Q: What does DFT-PBEsol give for tetragonal AlPt3 (P4/mbm)?
A: The average DOS within approximately ±0.4 eV of the Fermi level is 0.527 states/eV per atom.

Q: What does DFT-PBE give for a neutral N vacancy in Hf2TiCN2 (I4/mmm) (30-atom cell)?
A: The average DOS within approximately ±0.4 eV of the Fermi level is 0.290 states/eV per atom.

Task: estimate the vdW-DF-cx result for neutral oxygen in an interstitial position (O_i) in body-centered cubic Ta (32-atom supercell).
Answer: average DOS within approximately ±0.4 eV of the Fermi level 1.133 states/eV per atom

Q: What does DFT-PBE give for cubic Sn (Ia-3)?
A: The average DOS within approximately ±0.4 eV of the Fermi level is 0.301 states/eV per atom.

Task: estimate the DFT-PBEsol result for cubic VZr3C4 (Pm-3m).
Answer: average DOS within approximately ±0.4 eV of the Fermi level 0.370 states/eV per atom

Q: What does DFT (LDA) give for fcc Ir (Fm-3m)?
A: The average DOS within approximately ±0.4 eV of the Fermi level is 0.938 states/eV per atom.

Task: estimate the WC result for B2 RuSi (remark: doubtful).
Answer: average DOS within approximately ±0.4 eV of the Fermi level 0.158 states/eV per atom

Q: What does DFT-PBE give for monoclinic Pt3PdGe4 (Pm)?
A: The average DOS within approximately ±0.4 eV of the Fermi level is 0.293 states/eV per atom and the energy relative to the composition-weighted average of PtGe and PdGe in their Pnma forms is -8.828 meV per atom.

Task: estimate the WC result for HfCo4Al8 (C2/m).
Answer: average DOS within approximately ±0.4 eV of the Fermi level 0.614 states/eV per atom

Q: What does DFT-r2SCAN give for sodium substituting for hafnium (NaHf) in orthorhombic ZrHfC (Pmn2_1) (sublattice concentration 1/8)?
A: The average DOS within approximately ±0.4 eV of the Fermi level is 0.607 states/eV per atom.

Task: estimate the GFN1-xTB (tight binding) result for a neutral germanium vacancy (VGe) (site 3 of 3) in hexagonal Ge3C (P-6m2) (32-atom supercell).
Answer: average DOS within approximately ±0.4 eV of the Fermi level 0.278 states/eV per atom

Q: What does DFT-PBE give for phosphorus substituting for nitrogen (P_N) in trigonal ZrVCN (P3m1) (P doping level: 25%)?
A: The average DOS within approximately ±0.4 eV of the Fermi level is 0.625 states/eV per atom.